crystal	symmetry	theory	remark	energy of mixing ΔE<sub>mix</sub> (reference states: CsNaPH and CsKPH, both in space group P3m1) [meV/atom]
Cs3KNa2P3H3	R3	r2SCANh	doubtful: it includes the strain energy of another functional's geometry	-0.225
rhombohedral Cs<sub>3</sub>H<sub>3</sub>K<sub>2</sub>NaP<sub>3</sub>	R3	DFT-HSE06	-	0.639